DFT results

r²SCAN on HSE06 geometries predicts that the Ti-H pair (Ti_Hf–Hᵢ) in polar orthorhombic hafnium oxide in Pca2₁ (charge -2, spin 1/2, about C1 symmetry, nucleus: Hf with 7 O at 2.05 to 2.22 Å, 3.4 Å from the atom with the most spin) (remark: the electron may be partly the host's own) has a local spin population from Voronoi analysis of 0.002 electrons. r²SCAN on HSE06 geometries gives P on Si's site next to vanadium (V, which isn't a vacancy) on Si's site in 4H-SiC in P63mc (4H polytype, charge 0, spin 1, on the quasi-cubic site of Si and the quasi-cubic site of Si, about C1 symmetry, nucleus: P with 4 C at 1.76 to 1.83 Å, part of the defect, 3.11 Å from the atom with the most spin) a local spin population from Voronoi analysis of 0.015 electrons. HSE06 gives Cl on Si's site in diamond cubic Si in Fd-3m (charge 0, spin 1/2, about C1 symmetry, nucleus: Si with 3 Si at 2.31 Å, 4.35 Å from the atom with the most spin) (remark: may be spin-contaminated) a local spin population from Voronoi analysis of -0.386 electrons, a s-projected spin magnetization within the atom's PAW sphere of -0.015 electrons, a net p-electron spin within the atom's projector augmented-wave sphere of -0.141 electrons and a Nd↑ − Nd↓ in the atom's PAW sphere of 0.001 electrons.